Calculated properties

barytocalcite CaBaC₂O₆(010), film thickness 5.2 Å
functional: BEEF-vdW
calculated band gap: 3.5 eV

Ga₂S₂Te (#109), Mn-on-Ga substitution, 1-in-12 replacement
functional: DFT (PBEsol)
calculated widest gap near the Fermi level: 0.705 eV
calculated gap between filled and empty levels: 0.000 eV

CoZrSi (#11)
functional: DFT (PBEsol)
bulk modulus: 184 GPa

FeMnSi (#156), neutral Mn-on-Fe antisite defect (next to 2 Mn and 6 Si), 36 atoms per supercell, pure elements as reference
functional: DFT (LDA)
remark: not the ground state; doubtful: it includes the strain energy of another functional's geometry
defect formation energy: 0.6 eV

BaBF₅ (#31)
functional: GW (G0W0@r²SCAN)
calculated widest gap near the Fermi level: 11.29 eV
calculated gap between filled and empty levels: 11.29 eV

Mo₄Zr, thin (100)-oriented layer, parent-cubic {210} orientation, thickness of about 7 Å, with replacement of the outermost molybdenum by chromium
functional: DFT (r2SCAN)
work function: 4.5 eV

Pd₂YMg (#123), Pb-on-Mg substitution, 1-in-8 replacement
functional: DFT (r2SCAN)
lattice constant a: 3.408 Å
lattice constant c: 6.535 Å
mean distance from the doped site to its 8 nearest neighbours: 2.894 Å
change in volume per atom: 1.391 %

Y2Cr2C3 (C2/m), (010) surface, 8.4 Å film
functional: DFT (r2SCAN)
calculated band gap: 0.0 eV

stannite-type CdCu₂GeTe₄
functional: HSE12s
calculated gap between filled and empty levels: 0.741 eV

GaPS₃Se (#1)
functional: DFT (r2SCAN)
lattice constant a: 5.602 Å
lattice constant b: 5.707 Å
lattice constant c: 5.930 Å
density: 3.212 g/cm³
mean distance to the nearest neighbour: 2.117 Å
mean distance from Ga to its 4 nearest neighbours: 2.331 Å

Ir₈Ru, thin (110)-oriented layer, parent-cubic {100} orientation, thickness of about 12 Å, with replacement of the outermost iridium by cobalt
functional: hybrid DFT (HSE06)
density of states within about 0.2 eV of the Fermi level: 0.511 states/eV per atom
spin polarisation near the Fermi level: -10.18 %
largest spin moment on one atom: 2.280 μB

InSc₄N₃ (#194), neutral Sc-on-In antisite defect, 48-atom supercell
functional: DFT (PBEsol)
density of states within about 0.4 eV of the Fermi level: 0.386 states/eV per atom

InFe₄Ti (#216), W-on-Ti substitution, 1-in-4 replacement
functional: BEEF-vdW
remark: doubtful
density of states within about 0.4 eV of the Fermi level: 0.797 states/eV per atom
spin polarisation near the Fermi level: -3.33 %
net spin moment of the cell: 27.3 μB
largest spin moment on one atom: 2.032 μB

Zr₃HfMg₂N₆ (#12)
functional: vdW-DF3-opt2
density of states within about 0.4 eV of the Fermi level: 0.221 states/eV per atom

In₄Ag(110) (#87), film thickness 14.6 Å
functional: DFT (r2SCAN)
remark: doubtful: the k-mesh, or the interpolation on it, may be too coarse
density of states within about 0.2 eV of the Fermi level: 0.446 states/eV per atom

AuLaSTe (#166), ultrathin sheet, 2L
functional: HSE06+D3(BJ)
remark: doubtful
electron affinity: 4.9 eV

AuCo₃N (#221)
functional: DFT (LDA)
density of states within about 0.4 eV of the Fermi level: 1.125 states/eV per atom
spin polarisation near the Fermi level: -59.35 %
largest spin moment on one atom: 1.285 μB
magnetocrystalline anisotropy (positive for an easy axis): 0.000 meV/atom
magnetocrystalline anisotropy per volume (positive for an easy axis): 0.000 MJ/m³
orbital moment of the most magnetic element: 0.029 μB

Al2In13Ga9Se24 (P3), far pair
functional: r²SCAN+D3(BJ)
calculated widest gap near the Fermi level: 0.998 eV
calculated gap between filled and empty levels: 0.998 eV

RuBa₂H₆ (#225)
functional: DFT (r2SCAN)
calculated widest gap near the Fermi level: 2.150 eV
calculated gap between filled and empty levels: 2.150 eV

Zn₃ScMg (#11), neutral Sc vacancy defect, 40-atom supercell
functional: DFT (r2SCAN)
density of states within about 0.4 eV of the Fermi level: 0.467 states/eV per atom

SnZr₃Te₈ (#186), neutral Sn-on-Te antisite defect (site 4 of 4), 24-atom supercell
functional: MS-B86bl
density of states within about 0.4 eV of the Fermi level: 0.406 states/eV per atom

ordered Hf₀.₇₅Ti₀.₂₅Se₂ (#10), As-on-Se substitution (site 3 of 4), doped with 6.25% arsenic
functional: r²SCAN+D3(BJ)
density of states within about 0.4 eV of the Fermi level: 0.199 states/eV per atom

La₂AsTe (#123), neutral Te-on-As antisite defect, 32 atoms per supercell, pure elements as reference
functional: DFT (PBEsol)
remark: doubtful
defect formation energy: -0.3 eV

Zn₆TiZr₅ (#65), neutral Zr vacancy defect (site 3 of 3), 36 atoms per supercell, pure elements as reference
functional: r²SCAN+rVV10
defect formation energy: 2.3 eV

Ti₃N (#167), vanadium-on-Ti substitution, 1-in-24 replacement
functional: hybrid DFT (HSE06)
density of states within about 0.4 eV of the Fermi level: 0.472 states/eV per atom

SrHF (P4/nmm)
functional: hybrid DFT (HSE06)
calculated band gap: 4.0 eV

MnFe₂GeN (#140)
functional: DFT (r2SCAN)
remark: not the ground state
density of states within about 0.2 eV of the Fermi level: 0.505 states/eV per atom
spin polarisation near the Fermi level: -57.53 %
largest spin moment on one atom: 3.225 μB

SnNiMn(110) (#216), film thickness 10.2 Å
functional: optB86b-vdW
remark: doubtful
spin polarisation near the Fermi level: -0.84 %

GaIrSc (#62), Zn-on-Ga substitution, 1-in-8 replacement
functional: DFT (r2SCAN)
lattice constant a: 6.389 Å
lattice constant b: 4.234 Å
lattice constant c: 7.518 Å
mean distance from the doped site to its 4 nearest neighbours: 2.572 Å
change in volume per atom: -0.060 %

GaSnCsF₆ (#1)
functional: DFT (PBEsol)
lattice constant a: 5.661 Å
lattice constant b: 5.683 Å
lattice constant c: 5.812 Å

GaNaGeS₄ (#82), Fe-on-Ge substitution, 1-in-4 replacement
functional: rSCAN
remark: doubtful: it includes the strain energy of another functional's geometry
substitution energy: 1.0 eV

Pd₃Mn₂(001) (#139), film thickness 15.5 Å
functional: PBEsol+SOC
remark: not the ground state
net moment: 1.8 μB/atom